Calculated properties

- Y2ScGaAlN5 (space group Cm): DFT-PBE (remark: doubtful: it includes the strain energy of another functional's geometry) ΔH_mix relative to Y2Sc2AlN5 (Cm) and Y2Ga2AlN5 (Cm) 21.79 meV per atom
- Ag4Al3GaSe4Te4 (space group C2): DFT-PBEsol volume per atom 26.9 Å^3/atom
- SnPtS2Se2 (space group P2/m), nanosheet, 1-layer slab: PBE+D3(BJ) nearest-neighbor distance averaged over all atoms 2.473 Å, distance between the outermost atomic planes 2.903 Å, lattice parameter a 3.687 Å, b lattice parameter 6.371 Å
- CaSrF4(11-20) surface (space group R-3m), slab thickness = 4.0 Å: HSE06@PBE IP 8.93 eV
- ScBiSSeTe, neutral Te_{S} center (next to 2 Bi and 4 Sc) in a sheet, supercell size: 20 atoms: DFT-PBE (remark: doubtful) IP 5.50 eV
- Pd2SeTe(11-20) surface (space group P-6m2), slab thickness = 4.1 Å: DFT-PBE surface formation energy 0.38 J/m^2
- Al2AsSb (space group P3m1): hybrid DFT (HSE06) calculated band gap Eg 1.01 eV
- CoFe(100) surface (space group Cmmm), slab thickness = 7.1 Å: DFT (r2SCAN) total magnetic moment per atom 2.41 μ_B/atom